## MgCd3SeTe3 [R3m], +1.2% shear strain between [11-20] and [0001]
r²SCAN results
frequency of the lowest Γ-point optical mode (negative values denote imaginary frequencies): 24.41 cm-1

## NaBeAs [P4/nmm, no. 129]
PET-OMat-S (machine-learned potential) results
frequency of the lowest Γ-point optical mode (negative values denote imaginary frequencies): 100.6 cm-1

## Y2PdRh [P4/mmm]
GGA-PBEsol results
frequency of the lowest Γ-point optical mode (negative values denote imaginary frequencies): 87.67 cm-1
phonon-limited basal-plane resistivity at room temperature: 11.42 uOhm cm
phonon contribution to the c-axis resistivity at room temperature: 10.27 uOhm cm
electron-phonon coupling constant λ: 0.272
electronic mean free path at room temperature: 11.15 nm

## MgBi4O8 [P-1, no. 2]
r²SCAN results
frequency of the lowest Γ-point optical mode (negative values denote imaginary frequencies): 48.47 cm-1